Simulation summary

| compound | symmetry | method | cell volume per atom [Å3/atom] |
|---|---|---|---|
| CaTiAs2O8 | C2/m | HSE06 | 13 |
| V2MoGe2 | P4/mbm | PET-OMAD-S (machine-learned potential) | 14 |